DFT results

* ordered AlSb0.75As0.25 [P-43m, no. 215], point defect Ru_Al, an ordered alloy: r2SCAN+rVV10 (remark: this charge state isn't settled) Bader charge of the Ru atom in charge state -1 -0.21 e
* ZrSiO4 [I41/amd], interstitial Ru: DFT (r2SCAN) Bader charge of the Ru atom in charge state +5 2.01 e, Bader charge of the Ru atom in charge state +4 1.74 e, Bader charge of the Ru atom in charge state +3 1.42 e, Bader charge of the Ru atom in charge state +2 1.05 e, Bader charge of the Ru atom in charge state +1 0.64 e, Bader charge of the Ru atom in charge state 0 0.07 e